First-principles data

oxygen ingress at the Ni/Si-terminated (010) face of NiSi, cell axes with b < a < c, weakest-bound atom of 5.2 O/nm² adsorbed (3 per cell), the other adatoms kept on the surface, from the most stable site within the top 2.15 Å to the most stable site 2.15–4.3 Å below the surface / RPBE on rescaled rev-vdW-DF2 geometries (remark: not checked against measurements; a whole plane shifted sideways, so it may depend on the slab's size; metastable, as a structure with a displaced host atom lies lower; the saddle leads to a state with a displaced host atom; not the effective barrier, as the route passes a lower minimum that would trap the atom) / transition-state energy relative to the initial state, excluding zero-point energy 1.63 eV
IrO2 [P42/mnm], Sc migration by the vacancy mechanism, on Ir's site, paired with a vacancy of Ir / RPBE on r2SCAN geometries (remark: not checked against measurements; activation energies built on it missed their lab check) / migration energy along [110] 4.02 eV / upper limit of the migration energy within the (001) plane 4.13 eV / Em (3D), upper bound 4.38 eV / maximum saddle-point energy of the dopant-moving jumps, with the lowest dopant–vacancy pair as zero 2.08 eV
ferroelectric orthorhombic HfO2, Ta_{Hf}–H_{i} complex, charge state 0, C1 symmetry / DFT-r2SCAN / H–Ta bond length at the defect 1.765 angstrom / total spin moment m_spin 0 μB
bare tantalum (110) facet, etch step CF4(g) → CF (on 3 Ta) + 3 F (each on 3 Ta) (CF4 breaking its C-F bond), 1.23 nm^2 surface supercell / RPBE//r2SCAN+rVV10 (remark: not checked against measurements) / activation energy from the adsorbed state 1.23 eV / TS energy relative to separated reactants 1.31 eV / backward reaction barrier 6.95 eV / overall barrier height, max(Ej − Ei) for state j after state i 1.31 eV
amorphous SiO2 with 1.4 free OH per nm², reaction Si(CH3COO)2* + CH3COOH(g) → Si(CH3COO)3* + H* (on O) at a top Si atom (originally bonded to 4 O), 1.45 nm^2 surface supercell / RPBE//r2SCAN+rVV10 (remark: not checked against measurements; a state may be metastable; another Si also takes a fifth neighbour, which the equation doesn't show; one patch of a glass that a learned potential made; the site is in a strained three-membered ring; the surface is metastable, as it has a lower form) / energy of reaction for ligand uptake -0.17 eV
Ti [P6_3/mmc, #194], vacancy-mediated migration of Be, substitutional on the Ti site, paired with V_Ti / DFT-r2SCAN / Be magnetic moment at the saddle point 0 μB / relaxation volume at the saddle point -11.8 Å3 / d_min(Be-Ti) at the TS 2.47 angstrom
chlorinated rutile TiO2(110), with 2.6 terminal Cl and 2.6 bridging Cl per nm², surface Ti atom (bonded to 5 O, and to F of the adsorbate; 2.4 Å below the adsorbate-free surface's top heavy atom) beside reacted F2 (split into 2 × F (on Ti)), adsorbate coverage of 0.87 per nm² / r2SCAN ΔSCF on r2SCAN+rVV10 geometries (remark: its lab check passed, but had no case like this; its calibration, in a metal, may not carry over; other products may be lower; less sure for a transition metal in a compound) / Ti 2p3/2 binding energy (referenced to the vacuum level of the adsorbate-free surface, calibrated to one measured line) 464.27 eV
4H-SiC [P63mc], Be on Si's site next to S on C's site, 4H polytype, charge 0, on the C site with 4 Si at 1.89 Å and the Si site with 4 C at 1.89 to 1.90 Å, atom: Si with 3 C at 1.84 Å and 1 S at 2.17 Å, 2.2 Å from the defect / r2SCAN ΔSCF (remark: such values missed their lab check; the frozen core may make Si's shifts 10 to 20% too large) / Si 2p binding energy shift with respect to the corresponding site in the pristine bulk 0.59 eV / Si 2p XPS chemical shift vs. the mean of all silicon sites in the defect-free crystal 0.57 eV / initial-state contribution to the Si 2p core-level shift relative to the same site in the perfect crystal 0.60 eV / screening contribution to the Si 2p binding-energy shift with respect to the corresponding site in the pristine crystal -0.01 eV
[Te(H2PO4)(OH)3(H2O)] in aqueous solution, square pyramidal, singlet, ligand bound by 1 phosphoryl O, protonated at phosphoryl O ×2; ligand, in any protonation state: phosphate / ωB97M-V/SMD//B3LYP-D4 with 12 explicit outer waters / net intrinsic atomic orbital charge of the outer-sphere water molecules 0.17 e
clean β-Ga2O3(010) slab, surface Ga atom (bonded to 5 O; 1.7 Å below the adsorbate-free surface's top heavy atom) beside reacted AlMe2Cl (split into CH3AlCl (on Ga and O) and CH3 (on Ga)), adsorbate coverage of 0.73 per nm² / r2SCAN ΔSCF on r2SCAN+rVV10 geometries (remark: its lab check passed, but had no case like this; the surface is metastable, as it has a lower form; other products may be lower) / Ga 2p3/2 chemical shift referenced to the substrate's own Ga 2p3/2 line 0.48 eV / initial-state contribution to the substrate-referenced gallium 2p3/2 binding-energy shift 0.51 eV / final-state (screening) contribution to the Ga 2p3/2 binding energy shift from the substrate line -0.03 eV
amorphous Ga-Zn mixed oxide with a molar Ga-to-Zn ratio of 1:1, O atom (neighbours Ga at 1.87 Å (which has 4 O), Ga at 1.90 Å (3 O), Zn at 2.05 Å (4 O); 2.06 Å from the defect) at an O vacancy (charge 0; the missing O was bonded to 2 Ga and 1 Zn; nearest metals Ga at 1.4 Å, Zn at 1.9 Å, Ga at 2.0 Å, Ga at 3.3 Å and Ga at 3.4 Å) / DFT-r2SCAN (remark: such values missed their lab check; a learned potential made the glass) / ¹⁷O quadrupole coupling constant (C_Q) 6.00 MHz / EFG asymmetry parameter η 0.34
amorphous Ga-Zn mixed oxide with a molar Ga-to-Zn ratio of 1:2, Zn atom (with a share of the trapped electrons; neighbours O at 1.95, 1.97 and 2.07 Å; nearest metal Zn at 2.48 Å; 1.73 Å from the defect) at an O vacancy (charge 0; the missing O was bonded to 4 Zn; nearest metals Zn at 1.4 Å, Zn at 1.4 Å, Zn at 1.7 Å, Zn at 3.1 Å and Zn at 3.4 Å) / HSE06 on r2SCAN geometries (remark: such values missed their lab check; a learned potential made the glass) / ⁶⁷Zn NMR quadrupolar coupling parameter C_Q 25.4 MHz / EFG asymmetry parameter η 0.09
a 3-atom Ag cluster on bare RuAl(110), unreacted with the surface / DFT-PBEsol (remark: the same calculation in r2SCAN+rVV10 missed its lab check) / flat-lying to heaped or upright conversion energy 1.18 eV
monoclinic ZrO2 [P2_1/c, #14], Ca_{Zr}–N_{O} complex, charge +1, at a 3-fold site of O, C1 symmetry, local vibrational mode: the only one, mainly a stretch of O-N / DFT-r2SCAN (remark: its lab check passed, but had no case like this) / harmonic wavenumber shift Δν for ¹⁵N-for-¹⁴N substitution at the defect's nitrogen atom -26.1 cm-1 / harmonic isotopic shift on replacing ¹⁶O with ¹⁸O at a site 1.25 Å from the defect's N -36.4 cm-1
hydroxylated α-Al2O3(1-102), with 4.1 terminal OH and 4.1 bridging OH per nm², etch step *Al + *OH + HF(g) + NH3(g) → *Al-F + H2O(g) + NH3(g) (HF turning OH into H2O, with NH3 as the proton's relay), 1.22 nm² cell / r2SCAN+rVV10 / bond length d_Al–F in the product for the bond formed in the reaction 1.71 angstrom
Zr-substituted InP (F-43m, 3.12% Zr occupancy on the In site, 6.1×10²⁰ cm⁻³), q = 0 dopants in a periodic supercell, undoped-host r2SCAN+rVV10 lattice parameters, -42m site symmetry, scalar-relativistic / LAK on r2SCAN geometries (remark: not checked against measurements; another form is close in energy, and other methods may prefer it) / Zr d-band center (minority spin, in the conduction band) relative to the valence band maximum 2.49 eV / E_min − E_VBM of the minority-spin Zr d level in the conduction band 2.16 eV / upper band edge of the Zr d level (minority spin) in the CB above the VB edge 2.91 eV / occupation of the minority-spin Zr d state in the CB 0.0 % / Zr weight of the minority-spin Zr d level in the CB 44 %
non-crystalline In–Ga–Zn oxide with [In]:[Ga]:[Zn] = 1:1:2, O atom (bonded to 1 Ga and 3 Zn; 3.10 Å from the defect) at interstitial H (charge -1; as a hydroxyl; nearest metals Zn at 2.5 Å, Zn at 2.5 Å, Zn at 2.7 Å, Ga at 2.8 Å and In at 3.1 Å) / DFT-r2SCAN (remark: not checked against measurements; a learned potential made the glass; it may ionize in a larger cell; metals trap two of the electrons, and in HSE06 such forms are almost never as stable as charge +1; includes a lasting rearrangement of the glass; without the cell's charged background, about 0.2 eV higher per unit of positive charge; with the core hole its sign may differ) / initial-state O 1s binding energy relative to the average for oxygen in the defect-free film -0.26 eV / O 1s binding energy shift without final-state effects, relative to the same atom in the absence of the defect -0.71 eV
reaction Al(CH3CH(CH2)CH3)2(Me-amd)* → Al(CH3CH(CH2)CH3)(Me-amd)* + CH3CH(CH2)CH3* on Al-terminated Ni2Al3(10-11), Me-amd: N,N'-dimethylacetamidinate / r2SCAN+rVV10//rev-vdW-DF2 (remark: this method puts whole depositions too far uphill) / reaction energy with each species adsorbed separately -1.02 eV
Ti at the Si site in amorphous HfO2 and amorphous SiO2 between TiN(001) electrodes with 1.7 additional O per nm², 2.8 Å from the electrode's outer plane at interface 2 (with the amorphous SiO2), at a site bonded to 4 O, 8.6×10¹³ per cm² / LAK (remark: one site in one model; not checked against measurements) / formation energy at the electrode's Fermi level (against hcp Ti and Si) -0.78 eV
charge-compensated La/Sc co-doped polar orthorhombic ZrO2 (Pca2_1) with La on 3.12% and Sc on 3.12% of cation sites and vacancies on 1.56% of O sites, all stresses relaxed to zero, one SQS model Zr30LaScO63, homogeneous (not domain-wall) switching with polar and spacer layers swapped / r2SCAN+rVV10 / transition-state volume per cation 34.25 Å3 / calculated band gap (at the transition state) 3.99 eV
the reaction HCHO* → CH2* + O* on Ru(0001) precovered with 0.6 cymene per nm², 1.59 nm² cell, cymene: p-cymene / harmonic transition-state theory on optB88-vdW//rev-vdW-DF2 (remark: the same calculation in rev-vdW-DF2 missed its lab check on clean surfaces' barriers; any barrier to entering the layer is left out) / log10 of the reactive sticking coefficient at 300 °C, neglecting site blocking by the layer -0.1
monoclinic P21/c Hf0.5Zr0.5O2 co-doped with Sc (12.5%) and Mo (6.25%) on the cation sublattice, no applied stress, one SQS realization with cell contents Hf13Zr13Sc4Mo2O64 / r2SCAN+rVV10 / average Born effective charge of Sc 4.01 e / average Born effective charge of Hf 5.27 e / average Born effective charge of Zr 5.29 e / average Born effective charge of Mo 6.34 e / average Born effective charge of O -2.59 e
gas-phase ligand exchange between InH2F and BH3 to form InH3 and BH2F / PW6B95-D3(BJ)//ωB97X-D3(BJ) (remark: not checked against measurements) / enthalpy of reaction at 298 K -74.2 kJ mol⁻¹
Pca2₁ HfO2 with Y on 3.12% and V on 3.12% of the cation sites, no applied stress, one SQS realization with cell contents Hf30YVO64 / DFT-r2SCAN / mean static k value at fixed strain 24.2 / low-frequency dielectric constant along [100], the long axis, at constant strain 21.1 / εb at fixed strain (static) 26.4 / clamped static relative permittivity along the polar axis c 25.2
bond cleavage in CH3OH* to yield CH3O* and H* on Rh(111) with an acetylacetonate adlayer of 1.9 ligands nm⁻², 1.57 nm² cell, acac: acetylacetonate / optB88-vdW//rev-vdW-DF2 (remark: not checked against measurements) / reaction energy with each species adsorbed separately 0.22 eV
gaseous Si(CH2SiMe3)F3, name: trifluoro(trimethylsilylmethyl)silane / CCSD(T)//ωB97X-D3(BJ) (remark: not checked against measurements) / vertical ionization energy 10.92 eV / IE_ad 9.72 eV
amorphous In-Ga mixed oxide with a molar In-to-Ga ratio of 1:5, 11 O atoms (those within 4 Å of the defect) at an O vacancy (charge 0; the missing O was bonded to 3 Ga; nearest metals Ga at 1.7 Å, Ga at 2.2 Å, Ga at 2.2 Å, Ga at 3.4 Å and Ga at 3.5 Å) / DFT-r2SCAN (remark: not checked against measurements; a learned potential made the glass; includes a lasting rearrangement of the glass) / mean initial-state O 1s core-level shift (CLS) in binding energy vs. the same atoms without the defect 0.18 eV
bare GaAs(110) surface, C atom (bonded to O and Co; one of 2 alike) of intact adsorbed CoCp(CO)2, adsorbate coverage of 0.74 per nm² / r2SCAN on r2SCAN+rVV10 geometries / Bader effective charge of carbon in the ground state 1.00 e
(10-10) face of beta-Si3N4 carrying 4.5 NH2 and 4.5 NH groups per square nanometer, etch step (*N)2SiF2 + HCl(g) → (*N)SiClF2 + *NH (HCl breaking the Si-N back bond; once the site has reacted with 1 HF), supercell cross-section 1.32 nm² / transition-state theory on rev-vdW-DF2//r2SCAN+rVV10 (remark: r2SCAN+rVV10 missed its lab check on barriers; a higher saddle may lie on the way; a proton is already shared or passed in the adsorbed state; the saddle covers only a later part of the step) / log10 k (k in s⁻¹, reaction from the adsorbed state, 25 °C) -24.8 / log10 k (k in s⁻¹, reaction from the adsorbed state, 250 °C) -8.9 / log10 k (k in s⁻¹, reaction from the adsorbed state, 600 °C) -0.4
tetragonal GeO2, Hg_{Ge}, total spin moment of 2 μB in the 0 charge state and 1 μB in the -1 charge state / HSE06 + one-dimensional multiphonon theory (remark: from an extrapolated curve; such values missed their lab check badly, and real capture can be far faster) / direct multiphonon-emission cross section for conduction-band electron capture at 300 K, q = 0 8.6e-21 cm² / direct multiphonon-emission cross section for conduction-band electron capture at 150 K, q = 0 6.9e-21 cm² / direct multiphonon-emission cross section for conduction-band electron capture at 450 K, q = 0 1.7e-20 cm² / electron trapping coefficient at 300 K via direct multiphonon emission, trap charge state 0 prior to capture 1.9e-13 cm³/s / local Arrhenius activation energy of the electron-capture cross-section σn at about 300 K, trap charge 0 before capture 0.03 eV
Ni [Fm-3m], Zr on Ni's site next to a vacancy of Ni, in the lowest form on its migration path / DFT-PBEsol / local magnetic moment on the solute atom -0.2 μB / ΔM_tot (defective minus pristine cell) -4.3 μB
GaP [F-43m, #216], brittle cleavage parallel to the (111) crystallographic plane, complementary Ga- and P-terminated surfaces, initial interplanar distance 2.36 Å at the cleavage plane / r2SCAN+rVV10 on r2SCAN geometries (remark: not checked against measurements) / ideal cleavage strength (rigid separation, estimated at the opening where the r2SCAN stress peaks) 21.5 GPa